Q: What does r2SCAN+rVV10 give for K₂AgPuCl₈ [P2/m]?
A: The magnetic moment at the Ag site is -0.38 μ_B and the magnetic moment at the Pu site is 3.83 μ_B.